DFT results

crystal & symmetry & functional & DOS at the Fermi level (SOC included) [per eV per atom] \\
\hline
hexagonal Ba2Au12Al7 & No. 174 & r²SCAN & 0.31 \\
cubic MgCoNiSn & No. 216 & r²SCAN & 0.27 \\